loss of one Cl atom from adsorbed MoCl<sub>4</sub> to the Mo(110) surface, leaving MoCl<sub>3</sub>* and Cl*, at a NH precoverage of 10.7 per nm², supercell area of 1.12 nm² / r²SCAN+rVV10//rev-vdW-DF2 (remark: the same calculation in rev-vdW-DF2 missed its lab check on clean surfaces' barriers) / TS energy vs. gas-phase reactant -3.08 eV / change in apparent activation energy relative to the clean surface, both measured from the gas phase 2.65 eV
monoclinic hafnium dioxide, hafnium-site iron, net charge 0, spin quantum number 2, approx. C1 local symmetry / PBEsol on HSE06 geometries (remark: the ground state is unsure) / total iron spin population 3.29 electrons / total hafnium spin population 0.05 electrons / total oxygen spin population 0.65 electrons
Cu6 cluster on Cu(111), no reaction with the surface / r²SCAN+rVV10 (remark: this method missed its lab check) / energy of the heaped or upright form less the flat-lying form 0.43 eV
GaAs (space group F-43m) doped with Bi to 1.4×10²¹ cm⁻³ (6.25% substitution of As), periodically repeated neutral dopants, lattice constants fixed at the undoped r2SCAN values, no SOC / TASK on r²SCAN geometries (remark: not checked against measurements) / relative conduction band velocity at E<sub>F</sub> assuming one electron per dopant (doped over undoped, with the dopant-array band-folding correction) 1.02 / unfolded CB spectral weight at E<sub>F</sub> assuming 1 e⁻ per dopant 95 % / Bi character of the conduction band at the Fermi level corresponding to one electron per dopant 1.9 % / contribution of the replaced host atom to the conduction band before doping, at the Fermi level for one electron per dopant 2.4 %
wurtzite-structure GaN with 8.33% of its cation sites occupied by Lu, (0001)-oriented film at +2% epitaxial strain, biaxial, one Ga<sub>44</sub>Lu<sub>4</sub>N<sub>48</sub> special quasirandom structure, uniform switching through the hexagonal layered (h-BN-type) phase / r²SCAN+rVV10 / volume per cation at the transition state 22.70 Å³ / axial ratio c/a of the saddle-point configuration 1.478 / calculated band-gap energy (at the transition state) 1.96 eV
amorphous SiO<sub>2</sub> film surface with an areal OH density of 4.1/nm², reaction Mo(CO)6 → Mo(CO)5* + CO at a full inhibitor layer of bis(dimethylamino)dimethylsilane (bound by SiMe2(NMe2)2 + H* → SiC4H12N* + C2H7N; 2.1 per nm²), at a gas pressure of 10 Pa, in a 1.45 nm² simulation cell / transition-state theory on HSE06-D3(BJ)//r²SCAN+rVV10 (remark: not checked against measurements; one patch of a glass that a learned potential made; the slab has a lower form; with estimated vibrations) / log10(r<sub>net</sub> / s⁻¹) per site at 150 °C, competing reactions neglected -13.2 / log10(r<sub>net</sub> / s⁻¹) per site at 250 °C, competing reactions neglected -10.7 / log10(r<sub>net</sub> / s⁻¹) per site at 350 °C, competing reactions neglected -8.9
non-crystalline Ga-Zn oxide of metal composition Ga:Zn = 1:2, O atom (bonded to 2 Ga and 2 Zn; 2.95 Å from the defect) at interstitial H (charge -1; as a hydroxyl; nearest metals Ga at 2.4 Å, Zn at 2.5 Å, Zn at 2.5 Å, Zn at 2.6 Å and Zn at 3.0 Å) / LAK on r²SCAN geometries (remark: such values missed their lab check; a learned potential made the glass; it may ionize in a larger cell; metals trap two of the electrons, and in HSE06 such forms are almost never as stable as charge +1) / ¹⁷O quadrupolar coupling constant C_Q 2.32 MHz
amorphous InGaZnO_x (In/Ga/Zn molar ratio 4/2/3), H atom (of a hydroxyl; nearest O at 0.989 and 1.78 Å; its O has Zn at 1.98 Å (which has 4 O), Zn at 2.05 Å (4 O), Zn at 2.06 Å (4 O)) at interstitial H (charge +1; as a hydroxyl; nearest metals Zn at 2.3 Å, Zn at 2.4 Å, Zn at 2.8 Å, In at 2.9 Å and Zn at 2.9 Å) / r2SCAN (remark: such values missed their lab check, which had only other elements; a learned potential made the glass) / C_Q(²H) 0.221 MHz / electric field gradient asymmetry parameter 0.05
B_Si defect in the topmost plane of the Si-terminated (021) surface of ZrSi<sub>2</sub>, axes c < a < b / rev-vdW-DF2 (remark: this method missed its lab check on pure metals) / substitution energy of B for Si (B referenced to gas-phase BH<sub>3</sub> minus 3/2 H<sub>2</sub>, Si to solid Si) 0.18 eV / E<sub>seg</sub> (vs. equivalent site 5.6 Å deep, negative when this site is preferred) 0.64 eV
SiGe (F-43m) with Bi replacing 3.12% of the Si atoms (7.3×10²⁰ cm⁻³), non-SOC calculation, ordered alloy host at its undoped r2SCAN lattice constants, periodic neutral impurity array / TASK on r²SCAN geometries (remark: the same calculation in HSE06 missed its lab check; the band is ill-defined at some k-points; the Fermi level is uncertain) / E<sub>F</sub> − E<sub>V</sub> 1.241 eV
amorphous InGaZnO<sub>4</sub> quenched at 270 K/ps, O atom (bonded to 1 Ga and 2 Zn at 1.83 to 1.92 Å), non-defective cell, melt-quench realization 1 / HSE06 on r²SCAN geometries (remark: such values missed their lab check; a learned potential made the glass) / ¹⁷O quadrupolar coupling constant C_Q 4.92 MHz
regular network Al-O bond near the interface of a-InGa<sub>3</sub>Zn<sub>2</sub>O<sub>8</sub> with an a-Al<sub>2</sub>O<sub>3</sub> overlayer, 0.8 Å into the amorphous Al2O3 from interface 2, total charge 0, reaction: Al-O + H2 → Al-H + H-O / HSE06 + transition-state theory with a kT/h prefactor (remark: one path at one site in one model; not checked against measurements) / log10 of the zero-point-energy-corrected forward reaction frequency in Hz (s⁻¹) at 125 °C 9.4 / log10 of the zero-point-energy-corrected forward reaction frequency in Hz (s⁻¹) at 400 °C 11.1
unsupported (111) thin film of brookite-phase TiO<sub>2</sub> with 3 cation layers, Miller indices referred to a 9.2 × 5.4 × 5.1 Å cell, clean surface / r²SCAN+rVV10 (remark: not checked against measurements) / surface stress f along the 7.47 Å cell axis (f > 0 for tension) 0.71 N/m / surface stress component perpendicular to the 7.47 Å axis (positive in tension) -0.62 N/m / absolute off-diagonal component of the surface stress tensor, with one axis along the 7.47 Å cell edge 0.19 N/m
the gas-phase reaction PdCp(allyl) + H2 → PdCpH + propene / ωB97M-V//PBE0-D3(BJ) (remark: not checked against measurements) / ΔrH(298 K) 111.9 kJ mol⁻¹ / Gibbs free energy of reaction at 298 K and 1 bar 89 kJ mol⁻¹ / Gibbs free energy of reaction at 500 K and 1 bar 74 kJ mol⁻¹ / Gibbs free energy of reaction at 700 K and 1 bar 60 kJ mol⁻¹
Cl adsorbed on clean Si(100)-p(2×2) with tilted dimers, 3.4 atoms/nm², reaction Cl(g) → Cl(surface), 1.18 nm² supercell / r²SCAN+rVV10 (remark: this method missed its lab check on metals) / mean differential reaction energy over the range from zero to this coverage -4.14 eV
a-Si:H supercell of composition H<sub>12</sub>Si<sub>108</sub> (hydrogen atomic fraction 10%), reaction Si-H + H2O → Si-OH + H2 of one molecule with one Si-H bond, at one 1.5 Å bond picked as typical, with the attacked Si bonded to 2 H and 2 Si, and the leaving H to 1 Si / rev-vdW-DF2 on r²SCAN+rVV10 geometries (remark: not checked against measurements; a learned potential made the glass; some cells of the glass have a lower form) / relative energy ΔE of the reactant complex (free gas + empty glass = 0) 0.08 eV
3C-silicon carbide (space group F-43m), silicon-site scandium, chemical potentials referenced to the elemental phases / r²SCAN with HSE06 band edges (remark: not checked against measurements) / defect formation energy E^f for a mid-gap Fermi level 2.63 eV / favoured charge state with the Fermi energy at the middle of the band gap -1 e
La-doped polar orthorhombic HfO<sub>2</sub> (Pca2₁) with La on 6.25% of cation sites and charge-compensating vacancies on 1.56% of O sites, one Hf<sub>30</sub>La<sub>2</sub>O<sub>63</sub> quasi-random supercell as a single-domain (001) film, equibiaxial strain of +3%, Voigt axes set with 1 on the long axis and 3 on the polarization vector counted from the fluorite structure / PBEsol (remark: not checked against measurements) / elastic stiffness C<sub>44</sub> 74 GPa / elastic stiffness C<sub>55</sub> 24 GPa / elastic stiffness C<sub>66</sub> 74 GPa
surface reaction Al(CH<sub>3</sub>)<sub>2</sub>(ads) + WOCl<sub>4</sub>(ads) → Al(CH<sub>3</sub>)<sub>2</sub>Cl(ads) + WOCl<sub>3</sub>(ads) on W(110) / rev-vdW-DF2 (remark: the saddle is only one stage's, and another may be higher; the barrier may be too low, as DFT didn't follow the whole path; DFT didn't follow the whole path) / transition-state W–Cl bond length for the bond being broken 3.19 angstrom / d(Al–Cl) at the transition state for the incipient bond 2.22 angstrom / magnitude of the imaginary vibrational wavenumber at the saddle point, slab kept rigid 23 cm^-1 / net charge on the adsorbate at the saddle point (Bader partitioning) -1.86 e / ΔE<sub>ZPE</sub>‡ for the forward reaction -0.02 eV
wurtzite AlN with Sc on 33.3% of the cation sites, with the dopants filling whole columns along c, stress-free, Al32Sc16N48 cell, uniform polarization reversal through the layered hexagonal structure / PBEsol (remark: the same calculation in r2SCAN+rVV10 missed its lab check; real films switch at far lower fields) / intrinsic switching field from the maximum slope of the energy path, forward 12.2 MV/cm / E<sub>c</sub>,int from the path's maximum slope, backward direction 12.2 MV/cm
Ruddlesden-Popper phase Ba<sub>2</sub>TiO<sub>4</sub>, (001) film at +2% biaxial strain, space group Cmcm, the ideal Ruddlesden-Popper cell's axes a ≤ b, single domain at 0 K and fixed strain / LDA (remark: the same calculation in r2SCAN+rVV10 missed its lab check) / average static dielectric constant 41.8 / static k value in the film thickness direction 18.3 / zero-frequency relative permittivity along a 53.5 / total (electronic + ionic) dielectric constant along b 53.5 / total (ionic + electronic) dielectric constant in the c direction 18.3
N on O's site in amorphous In-Ga oxide (In:Ga = 3:1), at an O site originally bonded to In at 2.14 Å, In at 2.19 Å, In at 2.28 Å / HSE06 (remark: a learned potential made the glass; not checked against measurements, and a related check on crystals missed; a single hole may be bound too weakly; one site in one model) / effective U parameter (correlation energy) -0.48 eV
Mn-doped polar orthorhombic Hf<sub>0.5</sub>Zr<sub>0.5</sub>O<sub>2</sub> (Pca2₁) with Mn on 3.12% of cation sites and charge-compensating vacancies on 1.56% of O sites, stress-free, one SQS (Zr<sub>16</sub>Hf<sub>15</sub>MnO<sub>63</sub>), homogeneous switching, polar layers become spacers and spacers become polar / HSE06 on r²SCAN+rVV10 geometries (remark: not checked against measurements; may be too low, as this method's own top may lie elsewhere; another path to the same state is lower) / barrier height for polarization switching 59.2 meV per formula unit
gaseous GaCl3(SMe2), name: trichloro(dimethyl sulfide)gallium / PBE0-D3(BJ)//ωB97X-D3(BJ) (remark: not checked against measurements) / vertical ionization energy 10.15 eV / adiabatic IP (cation fragments into a weakly bound complex) 9.20 eV / AEA (anion consists of loosely bound fragments) 1.08 eV / VDE (fragmented anion, loosely held together) 3.48 eV